Simulation summary

formula, symmetry, expt., theory, energy of formation [eV per atom]
Y₄Pt₃Ga, "Pm, no. 6", -, DFT (r2SCAN), -1.2
LiLa(CN₂)₂, "P2₁/m, no. 11", -, DFT (r2SCAN), -0.9
Nb2C, P-3m1, Nb2C (phase not stated): formation enthalpy -45.4 kcal/mol (298 K), rev-vdW-DF2, -0.5
ThTiO₄, "I4₁/a, no. 88", -, DFT (r2SCAN), -3.8
Al4SiO8, C2/m, -, DFT (r2SCAN), -3.2
Th₂CN, "P4/mmm, no. 123", -, DFT (r2SCAN), -1.1
Sc₃Ti₅N₈, "R3̄m, no. 166", -, DFT (r2SCAN), -2.0
Bi₂TeO₆, "P2₁/c, no. 14", -, r2SCANh, -1.2